DFT results

With BEEF-vdW, we obtain for a (0001) slab of Hf2CuZn6 in P-3m1 (t_film = 11.1 Å) a density of states N(E) averaged over approximately EF ± 0.2 eV of 0.867 states/eV per atom.
With TM, we obtain for Vac_Hf^0 in HfTi3C2 in P-3m1 (calculated in a cell of 36 atoms) a density of states N(E) averaged over approximately EF ± 0.4 eV of 0.803 states/eV per atom.